Calculated properties

PBEsol run on orthorhombic NiGe(1 0 0) surface, 10.8 Å film finished: electronic DOS in a window of about ±0.2 eV centered on the Fermi energy = 0.461 states/eV per atom
r2SCAN+rVV10 run on ordered W0.5Mo0.5Te2 in Cm, no. 8 (remark: doubtful) finished: m_e* = 0.54 mₑ